KCdZn<sub>2</sub>B<sub>2</sub>O<sub>6</sub>F [P-31c] / an optimally tuned hybrid with spin-orbit coupling / calculated energy band gap: 6.31 eV
Ni<sub>12</sub>La<sub>5</sub>CsGe<sub>12</sub> [P2/c] / r²SCAN / net spin moment: 0.00 Bohr magnetons per atom
Bi<sub>2</sub>Ba<sub>8</sub>O<sub>11</sub> [P-1], (001) slab / r²SCAN (remark: on (001), next to Ba and O) / E<sub>a</sub>(H<sub>2</sub>(g) dissociative adsorption, r2SCAN): 0.17 eV / r2SCAN E<sub>act</sub> for H<sub>2</sub>_ads dissociation: 0.25 eV / E<sub>TS</sub>(H<sub>2</sub> dissociation, r²SCAN): 0.17 eV
HfPdF<sub>8</sub> [C2/m] / r²SCAN+rVV10 / D<sub>calc</sub>: 5.80 g/cc / formation energy with respect to competing phases: 153 meV/atom / cohesive energy (E<sub>coh</sub>): 4.42 eV per atom
ullmannite-type IrSbSe / r²SCAN+rVV10 / modulus of elasticity in shear: 92 GPa / E: 229 GPa
Ca3SiO5 [P63mc] / r²SCAN / calculated minimum direct band gap: 3.38 eV
Al<sub>15</sub>Lu<sub>17</sub>O<sub>48</sub> [P-1] / r²SCAN / D<sub>calc</sub>: 8.50 g/cc / formation energy with respect to competing phases: 32 meV/atom / cohesive energy (E<sub>coh</sub>): 6.90 eV per atom
HfCa<sub>3</sub>P<sub>2</sub>Se<sub>2</sub> [R-3m] / r²SCAN+rVV10 / enthalpy of formation: -1.86 eV per atom
Y<sub>3</sub>As<sub>5</sub>O<sub>12</sub> [R3], substitutional nitrogen impurity at the oxygen site (N<sub>O</sub>) / r²SCAN, against HSE06's band edges / acceptor level position above E<sub>v</sub>: 1.59 eV / depth of the deepest N level: 1.59 eV
Mg<sub>3</sub>Ba<sub>3</sub>Li<sub>2</sub>K<sub>4</sub>H<sub>18</sub> [P-3m1] / r²SCAN / net spin moment: 0.00 Bohr magnetons per atom
Cd14TiTe16 [P-42m] / r²SCAN / volume: 35.4 Å³ per atom
V<sub>11</sub>Sc<sub>3</sub>C<sub>12</sub> [R-3] / r²SCAN / net spin moment: 0.00 Bohr magnetons per atom
NiPt2 [Pnma], (013) surface / r²SCAN / surface energy per unit area: 1.72 J m⁻²
Sn<sub>16</sub>BeMg<sub>15</sub>P<sub>32</sub> [P-4] / r²SCANh / D<sub>calc</sub>: 3.45 g/cc / formation energy with respect to competing phases: 8 meV/atom
Mg<sub>4</sub>K<sub>2</sub>Cs<sub>3</sub>F<sub>13</sub> [I4/mmm] / r²SCAN+rVV10 / D<sub>calc</sub>: 4.24 g/cc / formation energy with respect to competing phases: 16 meV/atom / cohesive energy (E<sub>coh</sub>): 4.57 eV per atom
Rh<sub>2</sub>Ga<sub>27</sub>In<sub>3</sub>O<sub>48</sub> [P1] / r²SCANh / calculated energy band gap: 2.32 eV
ReTa<sub>6</sub>La<sub>4</sub>Rb<sub>4</sub>SbO<sub>28</sub> [Cm] / r²SCANh / calculated energy band gap: 1.71 eV
Pr<sub>3</sub>AsO<sub>6</sub> [P2<sub>1</sub>] / r²SCAN / D<sub>calc</sub>: 6.06 g/cc
Mg2V2O7 [P-1] / r²SCAN / net spin moment: 0.00 Bohr magnetons per atom
BeS [Cc] / r²SCAN / volume: 15.3 Å³ per atom
AgY<sub>2</sub>LiTe<sub>4</sub> [P-4] / r²SCAN+rVV10 / calculated energy band gap: 1.05 eV
MnMo<sub>2</sub>Si<sub>2</sub> [P4/mbm] / r²SCAN / largest atomic magnetic moment: 3.67 μ_B / μ_0M_s: 0.00 T / Fermi-level spin polarization magnitude: 0.00 % / E(lowest non-FM order) − E(FM): -262 meV per magnetic atom
Ru<sub>7</sub>Ta [P-6m2] / r²SCAN / volume: 14.0 Å³ per atom
Hg5Te4Se [R3m] / r²SCAN+rVV10 / Wulff shape elongation: 1.04 / flatness of the minimum-surface-energy crystal shape: 1 / Wulff area fraction of the main facet family: 51 % / area-averaged γ of the equilibrium crystal shape (ECS): 0.26 J m⁻² / 5 nm particle formation energy: -0.094 eV per atom / Wadell sphericity of the Wulff polyhedron: 0.90
Hf<sub>10</sub>Ge<sub>9</sub>TeO<sub>40</sub> [C2] / HSE / calculated E<sub>gap</sub> with SO coupling: 3.80 eV
CaLiPO<sub>4</sub> [I-4], (110) slab / r²SCAN / surface energy per unit area: 0.77 J m⁻²
LaIr2Si [I41/amd], (116) surface / r²SCAN / surface energy per unit area: 1.53 J m⁻²
Mg<sub>2</sub>Sr<sub>7</sub>Sb<sub>2</sub>Te<sub>6</sub> [P-3m1] / r²SCAN+rVV10 / net spin moment: 0.00 Bohr magnetons per atom
MgCs<sub>4</sub>S<sub>3</sub> [P2<sub>1</sub>], (100) slab / r²SCAN+rVV10 / electron affinity χ from a semilocal functional: -0.13 eV / IE (semilocal DFT): 2.72 eV
half-Heusler PdMnTe, (110) slab / r²SCAN / surface energy per unit area: 0.68 J m⁻²
Ta<sub>3</sub>Ge [I-4] / r²SCAN / modulus of elasticity in shear: 78 GPa / E: 208 GPa
V<sub>4</sub>TlSe<sub>6</sub>S<sub>2</sub> [Cm], (001) slab, different surface termination / r²SCAN / surface energy per unit area: 0.12 J m⁻²